DFT results

Sc$_2$InAlO$_6$ (R3), at 2 GPa | HSE03 | calculated band-gap energy 5.36 eV
ordered Sn$_{0.75}$Ge$_{0.25}$O$_2$ (Immm) | HSE06@PBE | calculated band-gap energy 2.72 eV